{"formula": "MgO", "case": "film with its surfaces parallel to the (001) planes, about 10 Å thick, with nickel in place of the outermost magnesium", "xc": "PBEsol", "magnetic moment [μB per atom]": 0.34}
{"formula": "ordered Hf0.25Zr0.25Ti0.5Si2", "sg": "Cm", "case": "tantalum dopant on a titanium site, sublattice concentration 1/4", "xc": "r2SCAN", "density of states within about 0.4 eV of the Fermi level [states/eV per atom]": 0.300}
{"formula": "Na2Se", "sg": "I4/mmm", "xc": "LDA", "shear modulus (Hill average) [GPa]": 16.44, "Young's modulus (Hill average) [GPa]": 41.36}
{"formula": "Al3Co", "sg": "Pm-3m", "xc": "EAM (force field)", "shear modulus (Hill average) [GPa]": 33.49, "Young's modulus (Hill average) [GPa]": 88.07, "highest zone-centre vibration of the computed cell [cm⁻¹]": 371.7, "energy of mixing from Al and Co in the Fm-3m structure [meV/atom]": -0.348, "Poisson's ratio (Hill average)": 0.315, "longitudinal speed of sound in a polycrystal [km/s]": 5.539}